When the removal of one surface atom as GaF3(g) on rearranged form of bare β-Ga2O3(010), after replacing 5.1 O per nm² by 2 F each (1.37 nm² cell) is calculated with RPBE//r2SCAN+rVV10 (remark: not checked against measurements; a rebuilt layer, which a real surface needn't reach; an upper bound), the removal energy at the easiest site found, with any ligands taken from the surface is 1.98 eV.

When the elementary step SiClF* → SiF* + Cl* on Si-terminated MoSi2(10-11) (hexagonal phase) is calculated with harmonic transition-state theory on r2SCAN+rVV10//rev-vdW-DF2 (remark: the same calculation in rev-vdW-DF2 missed its lab check on barriers; the surface itself rearranges), the base-10 logarithm of the forward reaction rate constant in s⁻¹ at 200 °C is 7.7, the base-10 logarithm of the forward reaction rate constant in s⁻¹ at 300 °C is 8.5, the base-10 logarithm of the forward reaction rate constant in s⁻¹ at 400 °C is 9.1 and the log10 of the backward rate constant in site⁻¹ s⁻¹ at 300 °C and unit coverages is 5.0.

When a Ga_Ir center in face-centered cubic iridium is calculated with GGA-PBEsol (remark: this method missed its lab check), the ΔE^f (hydrostatic, ΔV/V0 = -1.5%) is -3 meV, the ΔE^f (hydrostatic, ΔV/V0 = +1.5%) is -4 meV, the ΔEf at -2% biaxial strain in the (111) plane is -48 meV, the ΔEf at +2% biaxial strain in the (111) plane is -48 meV, the change in defect formation energy at -1% strain under uniaxial stress along [100] is -5 meV and the change in defect formation energy at +1% strain under uniaxial stress along [100] is -6 meV.

We ran BEEF-vdW on rev-vdW-DF2 geometries on an ordered monolayer of the amine C12H27N (R-NH2 → RNH2*, R = dodecyl) on clean monoclinic ZrO2(-111) (2.25 molecules per nm², 1 per cell) (remark: not checked against measurements) and found that its ΔE_rxn per molecule (vs uncoated surface + gas, negative if favourable) is -1.67 eV.

We ran r²SCAN on a Zn atom (bonded to 5 O; to 4 O without the defect; 2.44 Å from the defect) at interstitial H (charge -1; as a hydroxyl; nearest metals Zn at 2.4 Å, In at 2.5 Å, In at 2.5 Å, In at 2.6 Å and In at 2.9 Å) in amorphous phase of In-Ga-Zn-O with 2:3:1 cation stoichiometry (remark: such values missed their lab check; a learned potential made the glass; metals trap two of the electrons, and in HSE06 such forms are almost never as stable as charge +1; includes a lasting rearrangement of the glass; the sign means little, as η is near 1) and found that its QCC C_Q for Zn-67 is -17.6 MHz and its electric field gradient asymmetry parameter is 0.93.

When an O atom (bonded to 2 Ga and 1 Zn; 3.75 Å from the defect) at interstitial H (charge -1; as a hydroxyl; nearest metals Ga at 2.4 Å, Zn at 2.5 Å, Zn at 2.5 Å, Zn at 2.6 Å and Zn at 3.0 Å) in amorphous gallium-zinc oxide (1:5 Ga:Zn) is calculated with LAK on r2SCAN geometries (remark: such values missed their lab check; a learned potential made the glass; it may ionize in a larger cell; metals trap two of the electrons, and in HSE06 such forms are almost never as stable as charge +1; includes a lasting rearrangement of the glass), the ¹⁷O quadrupole coupling constant (C_Q) is 4.48 MHz.

We ran HSE06 ΔSCF on r2SCAN+rVV10 geometries on a surface Al atom (bonded to 2 F and 3 O, and to O of the adsorbate; 0.8 Å below the adsorbate-free surface's top heavy atom; one of 2 alike) beside reacted atomic O (turned into FO (with F from the slab, on Al)) on fluorinated α-Al2O3(0001), with 15.3 bridging F per nm² (coverage 0.73 per nm²) (remark: its lab check passed, but had no case like this; other products may be lower) and found that its Al 2p3/2 core-level shift with respect to the substrate line is 0.18 eV.

When the elementary step CH3NHC* + * → CH3NC* + H* on Ru(0001) is calculated with harmonic transition-state theory on rev-vdW-DF2 (remark: this method missed its lab check on barriers), the base-10 logarithm of the forward reaction rate constant in s⁻¹ at 200 °C is 3.4, the base-10 logarithm of the forward reaction rate constant in s⁻¹ at 300 °C is 5.2, the base-10 logarithm of the forward reaction rate constant in s⁻¹ at 400 °C is 6.4 and the log10 of the backward rate constant in site⁻¹ s⁻¹ at 300 °C and unit coverages is 4.5.